Calculated properties

[PBEsol] In3AlPAs3 (space group P3m1) (remark: doubtful: the gap is so narrow that the bands may be inverted): hole mass (harmonic mean over directions) = 0.065 m_e
[PBE] InAl2AsP2 (space group Cm): energy of formation = -0.48 eV/atom
[PBE+D3(BJ)] trigonal ClPZr (space group P3m1, No. 156), -2.4% equibiaxial strain in (0001): volume = 21.9 Å³/atom
[r2SCAN] cubic CGaSc3 (space group Pm-3m, No. 221) (remark: doubtful): density of states within about 0.2 eV of the Fermi level = 0.106 states/eV per atom
[PET-OMat-S+D3(BJ) (machine-learned potential)] rhombohedral In2SSe (space group R3m, No. 160): volume = 27.7 Å³/atom
[rev-vdW-DF2] trigonal Ga2Pb2Te5 (space group P-3m1, No. 164), -1% equibiaxial strain in (11-20): lattice constant c = 16.68 Å, density = 7.369 g/cm³, mean distance to the nearest neighbour = 2.986 Å, shortest distance from Te to its first shell of neighbours = 2.841 Å, longest distance from Te to its first shell of neighbours = 3.223 Å, strain normal to the (11-20) plane = 1.658 %
[PBEsol] orthorhombic Br3CsPb (space group Amm2, No. 38), +2.4% axial strain in the [010] direction: lattice constant a = 5.918 Å, lattice constant b = 11.75 Å, lattice constant c = 11.47 Å, density = 4.828 g/cm³, mean distance to the nearest neighbour = 3.115 Å, shortest distance from Br to its first shell of neighbours = 2.956 Å; vs observed: unstrained Br3CsPb (orthorhombic, Pnma): density = 4.87 g/cm³ (300 K)
[LDA] tetragonal AsPd2SbSr (space group I4mm, No. 107): density of states within about 0.2 eV of the Fermi level = 0.398 states/eV per atom
[PBEsol] trigonal CdHgSTe (space group P3m1, No. 156), -2% equibiaxial strain in (0001): strain normal to the (0001) plane = 1.656 %
[HSE06@PBE] monoclinic O8Si3Sn (space group C2/m, No. 12), +2% (010) biaxial strain, out-of-plane dimension fixed: calculated band gap = 4.93 eV
[HSE06@PBE] monoclinic Cd3STe5Zn3 (space group Cm, No. 8), -1% equibiaxial strain in (001): calculated band gap = 1.44 eV
[MACE-MPA-0 (machine-learned potential)] hexagonal GaInPd4 (space group P-6m2, No. 187): energy of formation = -0.51 eV/atom
[PBE] monoclinic GeHfO4 (space group P21/m, No. 11), +3% axial strain in the [100] direction (remark: doubtful): hole mass (harmonic mean over directions) = 3.008 m_e
[rev-vdW-DF2] trigonal As2ClP (space group P3m1, No. 156): energy of formation = -0.08 eV/atom
[PBEsol] baddeleyite-type O2Ti (space group P21/c, No. 14) (remark: doubtful): hole mass (harmonic mean over directions) = 1.281 m_e; vs observed: O2Ti (anatase, I41/amd): hole mass = 0.8 m_e
[revTPSS] orthorhombic AsCa2Li2Sb (space group Pmm2, No. 25): volume = 23.5 Å³/atom
[vdW-DF-C09] monoclinic MoO8V3 (space group Cm, No. 8): energy of formation = -2.57 eV/atom
[PBEsol] rhombohedral Li2MoO6Sn (space group R3, No. 146): calculated smallest direct gap = 2.251 eV
[PBEsol] LiAgH2O2 (space group Pma2), at 6 GPa: lattice constant a = 5.521 Å, lattice constant b = 6.212 Å, density = 5.141 g/cm³, shortest distance from Li to its first shell of neighbours = 1.936 Å, longest distance from Li to its first shell of neighbours = 1.936 Å, change in volume = -13.34 %
[WC] tetragonal AgSe2Tl (space group I-42d, No. 122) (remark: doubtful: it includes the strain energy of another functional's geometry): energy relative to the P3m1 structure = -44.67 meV/atom
[PBEsol] trigonal Al5As3GaP3 (space group P3m1, No. 156): transverse speed of sound in a polycrystal = 3.534 km/s, elastic Debye temperature = 420.5 K
[PBE+U] Rb6CoGe2O8 (space group P-1): energy of formation = -1.91 eV/atom
[PBE] orthorhombic MoNb2W (space group Pmm2, No. 25): volume = 16.9 Å³/atom
[PET-OMat-S (machine-learned potential)] SrTi2B2O7 (space group R32), +1.5% uniaxial strain along [11-20]: energy relative to the unstrained cell = 0.553 meV/atom, uniaxial stress, positive in tension = 0.831 GPa